Simulation summary

ZrVN2 in P4/mmm, no. 123 was studied in GGA-PBEsol, where its lattice constant a equals 3.083 Å, its lattice constant c equals 4.363 Å, its density equals 6.816 g/cm³, its mean distance to the nearest neighbour equals 2.180 Å, its shortest distance from V to its first shell of neighbours equals 2.180 Å and its longest distance from V to its first shell of neighbours equals 2.181 Å.
Within GGA-PBE, RuAu4 in R-3m is found to have a lattice constant a of 2.873 Å, a lattice constant c of 35.96 Å, a density of 17.23 g/cm³, a mean distance to the nearest neighbour of 2.839 Å, a shortest distance from Au to its first shell of neighbours of 2.816 Å and a longest distance from Au to its first shell of neighbours of 3.000 Å.
Within r²SCAN, HfTaSi2 in Pmm2, no. 25 (at 2.5 GPa) is found to have a lattice constant a of 4.679 Å, a lattice constant b of 7.524 Å, a lattice constant c of 7.359 Å, a density of 10.66 g/cm³, a mean distance to the nearest neighbour of 2.607 Å and a mean distance from the Hf site to its first shell of neighbours of 2.892 Å.
Nb2VN3 in C2/m, no. 12 (+3% biaxial strain in the (001) plane) was studied in r²SCAN, where its lattice constant a equals 12.38 Å, its lattice constant b equals 3.006 Å, its lattice constant c equals 7.307 Å, its density equals 7.415 g/cm³, its mean distance to the nearest neighbour equals 2.124 Å and its shortest distance from Nb to its first shell of neighbours equals 2.078 Å.